First-principles data

rev-vdW-DF2 predicts that Hf3TeS5 (space group No. 157) has a computed band gap of 0.7 eV.

DFT-r2SCAN gives Hf3Ti3Ru4Ir2 (space group No. 123) a computed band gap of 0.0 eV.

PET-OMat-S (machine-learned potential) predicts that Cu5NiAl6 (space group No. 65) has an energy of formation of -0.3 eV/atom.

PET-MAD-S 1.6 (machine-learned potential) predicts that PbMg7S6Se2 (space group P3m1) has a volume of 25 Å³/atom.